DFT results

When H2PbSnV2 (Pmm2, no. 25) is calculated with r2SCAN (remark: doubtful: it includes the strain energy of another functional's geometry), the formation enthalpy is 0.09 eV atom⁻¹. When N5Ti4V (Immm, no. 71) is calculated with SevenNet-0 (machine-learned potential), the formation enthalpy is -1.62 eV atom⁻¹.